Calculated properties

Formula & Space group & Case & Theory & Result \\
\hline
ekanite (ThCa2Si8O20) & - & Er_Ca & r²SCAN with HSE06 band edges & number of unpaired electrons outside 4f shells in charge state +1 0.00; number of unpaired electrons outside 4f shells in charge state 0 1; number of unpaired electrons outside 4f shells in charge state -1 0.00 \\
CsPrS2 (cesium praseodymium sulfide) & R-3m, rhombohedral & Pr_i & r²SCAN+rVV10 with HSE06 band edges & number of unpaired electrons outside 4f shells in charge state +3 0.00; number of unpaired electrons outside 4f shells in charge state +2 1; number of unpaired electrons outside 4f shells in charge state +1 2; number of unpaired electrons outside 4f shells in charge state 0 3 \\